We ran r²SCAN on ZnPt3Ni12 (P4/mmm, no. 123) and found that its DOS at E_F with SOC is 1.04 per eV per atom and its cohesive energy with SOC is 4.57 eV/atom.